{"compound": "alpha-Al2O3", "space_group": "R-3c", "system": "C on O's site next to Ga on Al's site, charge +3, C1 symmetry", "method": "DFT (r2SCAN)", "average C–O bond length over 2 bonds to the defect C [Å]": 1.423, "net μ_spin [Bohr magnetons]": 1}
{"compound": "monoclinic zirconia", "system": "carbon at the oxygen position complexed with strontium at the zirconium position, defect charge +2, O site with CN = 3, C1 point symmetry", "method": "HSE06 at r²SCAN's lattice", "remark": "the structure may be metastable in r2SCAN", "average C–O bond length over 2 bonds to the defect C [Å]": 1.301}